Calculated properties

Cu2GaAlS4 (space group I-42m), electrons / r2SCAN + SOC / maximum PF/τ at 300 K with a Seebeck coefficient of at least 100 μV/K in magnitude 2.0 ×10¹⁰ W/(m K² s) / maximum PF/τ at 600 K with a Seebeck coefficient of at least 100 μV/K in magnitude 9.0 ×10¹⁰ W/(m K² s) / maximum PF/τ at 900 K with a Seebeck coefficient of at least 100 μV/K in magnitude 31 ×10¹⁰ W/(m K² s)
RbCa2Ta3O10 (space group P4/mmm), electrons / HSE06 + SOC / (PF/τ)_max (300 K) 3.9 ×10¹⁰ W/(m K² s) / (PF/τ)_max (600 K) 9.7 ×10¹⁰ W/(m K² s) / (PF/τ)_max (900 K) 18 ×10¹⁰ W/(m K² s)